## YAP (yttrium orthoaluminate), (001) plane strained biaxially by -0.5%
DFT-HSE06 results
calculated energy band gap: 7.43 eV